BLYP gives I incorporated on the S sublattice in orthorhombic InS (#58) (substituted fraction x = 1/16) (remark: doubtful: it includes the strain energy of another functional's geometry) a substitution energy of 1.26 eV.
HSE06 hybrid DFT gives Cl incorporated on the F sublattice (site 4 of 5) in monoclinic NaZr₂VF₁₁ (#12) (substituted fraction x = 1/22) (remark: doubtful: it includes the strain energy of another functional's geometry) a substitution energy of 2.74 eV.
r2SCAN meta-GGA gives Mo incorporated on the vanadium sublattice in hexagonal V₃S₄ (#176) (substituted fraction x = 1/12) a substitution energy of 0.77 eV.
HSE06 hybrid DFT gives Mn incorporated on the Sc sublattice in NiAs-type ScTe (substituted fraction x = 1/18) (remark: doubtful) a substitution energy of 1.30 eV.
r2SCAN meta-GGA gives Si incorporated on the Ge sublattice (3-fold site) in monoclinic Ca₃Pt₂Rh₂Ge₄ (#12) (substituted fraction x = 1/12) a substitution energy of -0.18 eV.
TM predicts that As incorporated on the S sublattice in orthorhombic LaAuSTe (#57) (substituted fraction x = 1/8) (remark: doubtful: it includes the strain energy of another functional's geometry) has a substitution energy of 2.17 eV.
HSE06 hybrid DFT predicts that S incorporated on the Po sublattice (site 2 of 2) in hexagonal Cs₃PoSe (#174) (substituted fraction x = 1/6) has a substitution energy of 0.21 eV.
r2SCAN meta-GGA gives Si incorporated on the In sublattice in orthorhombic Hf₃InN (#63) (substituted fraction x = 1/6) a substitution energy of -0.89 eV.
TM gives Ag substituting for In in rock-salt InAs (Fm-3m) (1 in 16) (remark: doubtful: it includes the strain energy of another functional's geometry) a substitution energy of 0.86 eV.
DFT (PBEsol) gives Y incorporated on the La sublattice (11-fold site) in monoclinic La₂CoGe₂ (#12) (substituted fraction x = 1/12) a substitution energy of 0.00 eV.
r2SCAN meta-GGA predicts that H incorporated on the O sublattice in anti-ThCr2Si2-type La₂BiO₂ (substituted fraction x = 1/10) has a substitution energy of 4.48 eV.
r2SCAN+D3(BJ) gives S substituting for Se (site 1 of 4) in In3GaSe4 (P-6m2) (1 in 24) a substitution energy of -0.10 eV.